Simulation summary

orthorhombic SrPd6Bi (space group Cmmm, no. 65) was studied in SevenNet-l3i5 (machine-learned potential), where its enthalpy of formation equals -0.33 eV/atom.